Simulation summary

rhombohedral VTa₁₁N₁₂ (R32) | LDA | bulk modulus 379 GPa
rhombohedral Mg₃TeO₆ (R3̄) | r2SCAN | elongation of the equilibrium shape 1.02 | flatness of the equilibrium shape 1 | share of the equilibrium shape on its main form of face 44 % | mean surface energy of the equilibrium shape 1.37 J/m² | formation energy of a 5 nm particle -2.216 eV per atom | sphericity of the equilibrium shape 0.94
CaPd5Ge2 (I4/mmm) | r2SCAN | energy of formation -0.47 eV per atom
monoclinic W₇NbZn₁₆O₃₂ (C2) | r2SCAN+U | calculated band gap 0.00 eV
tetragonal Al₃AgAs₂Te₂ (P4̄m2) | the study of doping limits (r2SCAN+rVV10, against HSE06's band edges) | n-type doping limit below the conduction-band bottom 1.03 eV | p-type doping limit above the valence-band top -0.26 eV | higher doping limit 1.03 eV
kesterite SnBeCu₂S₄ | HSE06 | calculated band gap 1.87 eV
TiNbIr2 (P4/mmm), (212) surface | r2SCAN | surface energy 2.60 J/m²
tetragonal PdNi₂Hf₂ (I4/mmm) | r2SCAN | shear modulus 56 GPa | Young's modulus 151 GPa